First-principles data

Formula, Symmetry, Case, Theory, Remark, Rigid ΔW_sep per Al atom (doped minus pure crystal) [eV], "Critical stress σc for rigid cleavage, estimated at the r²SCAN peak-stress opening [GPa]", "Relative shift of the maximum traction from the pure-crystal value, estimated at the opening of maximum traction in r2SCAN [%]"
cubic Ir, "Fm-3m, No. 225", "(111) cleavage with Al replacing Ir atoms at the fracture plane, 3.91 Al atoms/nm² (1 per 4 primitive surface cells), charge-neutral supercell, cleaved between atomic layers 2.22 Å apart", PBEsol on rescaled r2SCAN geometries, not checked against measurements, -0.08, 42.7, -4.5